First-principles data

| formula | space group | theory | remark | result | observed |
|---|---|---|---|---|---|
| SnSi$_{2}$O$_{6}$ | C2/c | r2SCAN meta-GGA | - | bulk modulus 109 GPa | - |
| NaBaPS4 | P21/m | HSE06 hybrid DFT | - | calculated energy band gap 3.39 eV | - |
| La$_{3}$Mn$_{2}$S$_{6}$Br | P2$_{1}$ | r2SCAN meta-GGA | - | bulk modulus 46 GPa | - |
| Ruddlesden-Popper Ba$_{2}$ZrS$_{4}$ | - | diffusion Monte Carlo on cohesion (with LDA's fixed nodes) | - | E$_{coh}$ (DMC) 5.32 eV/atom | - |
| Sm$_{3}$Au$_{3}$Bi$_{4}$(310) surface | I$\bar{4}$3d | r2SCAN meta-GGA | 4f levels left out | ionisation energy 3.87 eV | - |
| Sr$_{3}$Ni$_{2}$Cu$_{4}$P$_{6}$ | I4/mmm | r2SCAN meta-GGA | - | shear elastic modulus 43 GPa; Young's modulus 109 GPa | - |
| Er$_{3}$ScS$_{6}$ | P2$_{1}$/m | HSE06 hybrid DFT | - | ΔH$_{f}$ -2.27 eV/atom | - |
| Zr3Os4Ga8 | Fm-3m | r2SCAN meta-GGA | - | net magnetization 0.00 μB/atom | - |
| LaMg2Ni9 | R-3m | r2SCAN meta-GGA | not an altermagnet | spin polarisation of the current along its most favourable direction 0.00 %; largest altermagnetic band splitting 0.00 eV; mean altermagnetic band splitting 0.000 eV | - |
| HfZr$_{5}$N$_{6}$(11$\bar{2}$2) surface | P6$_{3}$/mcm | r2SCAN meta-GGA | - | surface energy per unit area 2.15 J m-2 | - |
| V$_{3}$Al$_{2}$C | P4$_{1}$32 | r2SCAN meta-GGA | - | calculated density 4.97 g/cm3; energy above the convex hull of competing phases 26 meV atom⁻¹; cohesive energy (E$_{coh}$) 5.27 eV/atom; total DOS at the Fermi energy 0.52 per eV per atom | - |
| SbS | P$\bar{3}$m1 | r²SCAN+rVV10 | - | shear elastic modulus 19 GPa; Young's modulus 47 GPa | - |
| Bi$_{2}$GeO$_{5}$ | Cmc2$_{1}$ | r²SCAN+rVV10 | - | calculated density 8.26 g/cm3; energy above the convex hull of competing phases -1 meV atom⁻¹; cohesive energy (E$_{coh}$) 4.52 eV/atom | - |
| Ca$_{5}$Al$_{2}$Bi$_{6}$ | Pbam | r2SCAN meta-GGA | - | ΔH$_{f}$ -0.76 eV/atom | - |
| ordered ZnSe$_{0.8}$S$_{0.2}$ | R3m | r²SCAN+rVV10 | - | ΔH$_{f}$ -0.85 eV/atom | - |
| Fe(OH)2 | P-3m1 | r²SCAN+U+rVV10 | - | shear elastic modulus 25 GPa; Young's modulus 67 GPa | - |
| AuTi2N MAX phase | - | r2SCAN meta-GGA | - | net magnetization 0.00 μB/atom | - |
| YMn2B6 | Immm | r2SCAN meta-GGA | - | bulk modulus 207 GPa | - |
| Ag$_{2}$BeSnTe$_{4}$ | I$\bar{4}$ | r²SCAN+rVV10 | - | calculated density 5.95 g/cm3; energy above the convex hull of competing phases 23 meV atom⁻¹; cohesive energy (E$_{coh}$) 3.18 eV/atom | - |
| cubic perovskite CaNiH$_{3}$ | - | r2SCAN meta-GGA | - | shear elastic modulus 60 GPa; Young's modulus 151 GPa | - |
| LaIrSn | P$\bar{6}$2m | r2SCAN meta-GGA | - | net magnetization 0.00 μB/atom | - |
| Sb2O3 | Fd-3m | r²SCAN+rVV10 | - | calculated density 5.67 g/cm3; energy above the convex hull of competing phases -32 meV atom⁻¹; cohesive energy (E$_{coh}$) 4.27 eV/atom | density = 5.58 g/cm³ (senarmontite); Sb2O3 (phase not stated): cohesive energy = 4.0547 eV per atom (0 K) |
| FeV2O6 | C2/c | r²SCAN+U | - | bulk modulus 63 GPa | - |
| Li$_{4}$Sr$_{3}$Ge$_{2}$N$_{6}$ | C2/m | r2SCAN meta-GGA | - | ΔH$_{f}$ -0.73 eV/atom | - |